compound, space group, case, method, remark, result
cubic AlMnPtTi, #216, "(110) face, 4.2 Å film", r²SCAN+rVV10, doubtful, maximum local spin moment 3.764 Bohr magnetons
MoSiTa, -, "(010)-oriented film, about 12 Å thick ({100} on the underlying tetragonal axes), with V for the outermost Ta", r²SCAN, doubtful, vacuum work function 3.97 eV
In5Ga2Te5Se2, Cm, "Bi substituting for In (site 4 of 5), 1 in 15", PET-MAD-S 1.6 (machine-learned potential), -, substitution energy E_sub 0.44 eV
trigonal C2N4Nb5W, #156, -, r²SCAN, -, DOS within ~0.4 eV of E_F 0.281 states/eV per atom